DFT results

PBEsol ΔSCF on r2SCAN+rVV10 geometries predicts that a surface Hf atom (bonded to 4 O and 2 F, and to C of the adsorbate; 1.1 Å below the adsorbate-free surface's top heavy atom) beside intact adsorbed SiMe3(NHSiMe3) on monoclinic HfO2 with a fluorinated (001) face carrying bridging fluorine at an areal density of 7.6 nm⁻² (surface coverage 0.95 nm⁻²) (remark: its lab check passed, but had no case like this; one of several forms of this termination; the surface is metastable, as it has a lower form; less sure, as electrons probably drifted into a level that the hole pulls down; less sure for a transition metal in a compound) has a core-level Hf 4f7/2 binding-energy shift (relative to the substrate's own line) of 0.11 eV.

HSE06 ΔSCF on r2SCAN+rVV10 geometries predicts that a Hf atom (in a molecule with no bond to the surface; bonded to 4 N) of intact adsorbed Hf(NEtMe)4 on α-cristobalite SiO2 (101) with a trimethylsiloxy grafting density of 2.4 nm⁻² and a surface OH density of 2.4 nm⁻² (surface coverage 0.61 nm⁻²) (remark: not checked against measurements; one of several forms of this termination; less sure for a transition metal in a compound) has a core-level Hf 4f7/2 binding-energy shift (relative to Hf bonded to 4 N in gaseous Hf(NEtMe)4) of -0.60 eV.